Calculated properties

beta-gallium(III) oxide (C2/m), point defect Bi_{Ga}, ground-state structure at each charge state q; DFT (r2SCAN) (remark: not checked against measurements); transition level above valence band (+1/0): 1.30 eV; pressure coefficient of the transition level's height above the valence band (+1/0): 21 meV/GPa; pressure coefficient of the transition level's depth below the conduction band (+1/0): 24 meV/GPa
a 4-atom Sb cluster on graphene, lowest heaped or upright form; r2SCAN+rVV10; shortest Sb-Sb distance within the cluster: 2.82 Å; shortest distance to a surface C atom: 3.60 Å; net Bader charge on the cluster: 0.04 e; net Hirshfeld spin moment on the cluster: 0.0 μB; adhesion energy against the free cluster frozen in this shape (positive if bound): 0.50 eV
rock-salt TiC(001) / hcp Ru(0001) junction, layers listed bottom to top, 10:15 commensurate supercell, up to 1.3% strain, close-packed directions misaligned by 4° between successive crystals; r2SCAN + Landauer transport (remark: this method missed its lab check on sharp joins of pure metals; an idealized interface); specific resistance: 5.68 fΩ m²; mean electron reflection probability (incident from the lower TiC): 56.4 %; mean electron reflection probability (incident from the upper Ru): 92.3 %; Landauer conductance per area: 0.1308 ×10¹⁵ S/m²
InGaZnO₄ in the amorphous phase, O atom (bonded to 4 In; to 3 In without the defect; 3.19 Å from the defect) at interstitial H (charge -1; as a hydroxyl; nearest metals Ga at 2.4 Å, In at 2.5 Å, In at 2.7 Å, In at 2.9 Å and In at 3.1 Å); LAK on r2SCAN geometries (remark: such values missed their lab check; a learned potential made the glass; metals trap two of the electrons, and in HSE06 such forms are almost never as stable as charge +1; includes a lasting rearrangement of the glass); quadrupole coupling C_Q of ¹⁷O: 3.57 MHz
bismuth-doped SnO₂ (space group P42/mnm) with 6.25% of the tin substituted (1.7×10²¹ dopant atoms/cm³), periodically doped with neutral impurities, r2SCAN cell parameters from before doping, excluding SOC; LAK on r2SCAN geometries (remark: not checked against measurements; a negative gap means that bands overlap; its carriers are neither clearly free nor bound); calculated gap between the doped cell's filled and empty bands (at the sampled k-points): -0.110 eV
wurtzite GaN with B on 6.25% of the cation sites, stress-free, one quasi-random Ga45B3N48 cell; r2SCAN+rVV10; density: 6.098 g/cm³; effective polar phonon frequency (perpendicular to c): 566 cm-1; effective polar phonon frequency (along c): 542 cm-1
gaseous Pd(allyl)(NH2), name: (allyl)(amido)palladium; ωB97M-V//ωB97X-D3(BJ) (remark: not checked against measurements); vertical ionization energy: 7.88 eV; adiabatic ionization energy: 7.34 eV; vertical electron affinity: 0.17 eV; adiabatic electron affinity: 0.74 eV; anion vertical detachment energy: 1.16 eV
amorphous In-Ga-O with In:Ga = 1:1, In atom (neighbours O at 2.15, 2.15, 2.16, 2.19, 2.25 and 2.27 Å; nearest metal Ga at 3.24 Å; 3.62 Å from the defect) at an O vacancy holding one H (charge 0; as H on metal; the missing O was bonded to 3 In and 1 Ga; nearest metals In at 1.6 Å, Ga at 2.2 Å, In at 2.3 Å, In at 3.3 Å and Ga at 3.6 Å); LAK on r2SCAN geometries (remark: a learned potential made the glass; this form is never the stable one in HSE06); net s spin on the atom (in its PAW sphere): 0.001 electrons; net p spin on the atom (in its PAW sphere): 0.001 electrons; net d spin on the atom (in its PAW sphere): 0.001 electrons
the gas-phase dissociative ionization e⁻ + ZrCl4(PMe3) → ZrCl3(PMe3)⁺ + Cl + 2 e⁻; B2GP-PLYP-D3(BJ)//ωB97X-D3(BJ) (remark: not checked against measurements); thermochemical threshold energy at 0 K: 10.55 eV
Al–Cd pair (neutral atoms, isolated), lowest-energy state found, with respect to the isolated atoms; scalar-relativistic CCSD(T) (remark: not checked against measurements); interaction energy (0.5 Å apart): 1181.4 eV; interaction energy (0.6 Å apart): 678.1 eV; interaction energy (0.7 Å apart): 417.5 eV; interaction energy (0.8 Å apart): 268.7 eV; interaction energy (0.9 Å apart): 168.9 eV; interaction energy (1 Å apart): 105.6 eV
H-transfer step from adsorbed SiHCl to the Ir(111) surface, SiHCl* → SiCl* + H*; optB88-vdW//rev-vdW-DF2 (remark: the same calculation in rev-vdW-DF2 missed its lab check; the saddle is mainly another motion than the bond's breaking); activation barrier from the adsorbed reactant: 0.18 eV
Ge(001)-(2×1):H surface, apart from the reacting sites, reaction Si4H10(g) → Si2H5* + Si2H5* (dissociative adsorption) at the two atoms of one dimer (bare Ge and bare Ge), 2.56 nm² surface cell; r2SCAN+rVV10 (remark: this method missed its lab check on barriers); activation barrier (from the adsorbed state): 0.35 eV; transition-state energy (relative to the separated reactants): -0.31 eV; reverse barrier: 2.03 eV; overall barrier (largest rise from any state to a later one): 0.35 eV
low-density amorphous SiO₂, from 5 simulation cells, each containing 108 atoms; rev-vdW-DF2 on r2SCAN+rVV10 geometries (remark: the glass is a bond-switching model); calculated median gap at Γ with tail states: 5.48 eV
amorphous In-Ga-Zn-O (In:Ga:Zn = 1:1:2), O atom (bonded to 2 Ga and 1 Zn; 3.12 Å from the defect) (the lower in coupling of 2 such) at an O vacancy (charge +2; the missing O was bonded to 1 In and 2 Ga; nearest metals In at 2.2 Å, Ga at 3.0 Å, Ga at 3.0 Å, Zn at 3.1 Å and Ga at 3.4 Å); DFT (r2SCAN) (remark: such values missed their lab check; a learned potential made the glass); quadrupole coupling C_Q of ¹⁷O: -3.86 MHz; field-gradient asymmetry η: 0.52
Si(110) with a single hydrogen atom chemisorbed on each first-layer silicon atom, etch step (*Si)(*SiH)2SiH + H2O(g) + H2O(g) → (*Si)(*SiH)SiH(OH) + *SiH2 + H2O(g) (H2O breaking the Si-Si chain bond, with a second H2O as the proton's relay), 1.25 nm² surface cell; rev-vdW-DF2//r2SCAN+rVV10 (remark: r2SCAN+rVV10 missed its lab check on barriers; a lower path may exist); activation barrier (from the adsorbed state): 1.87 eV; transition-state energy (relative to the separated reactants): 1.38 eV; reverse barrier (from the adsorbed products): 1.44 eV
beta-silicon nitride, point defect Hf_{Si}; G0W0@r2SCAN + r2SCAN relaxation energies (remark: spin-orbit coupling matters here, and is left out; less sure for a partly filled d or f shell; the host's gap may be too narrow; not converged with the cell's size; not checked against measurements); transition level above valence band (0/-1): 5.21 eV; transition level above valence band (-1/-2): 5.40 eV